First-principles data

Compound, System, Method, Mean Bader net atomic charge on thulium [e], Mean Bader net atomic charge on hafnium [e], Mean Bader net atomic charge on zirconium [e], Mean Bader net atomic charge on oxygen [e]
"Pca2₁ Hf₀.₅Zr₀.₅O₂ with 6.25% Tm on cation sites, compensated by vacancies on 1.56% of O sites", "stress-free, one quasi-random Hf15Zr15Tm2O63 cell", r2SCAN+rVV10, 2.20, 2.73, 2.69, -1.36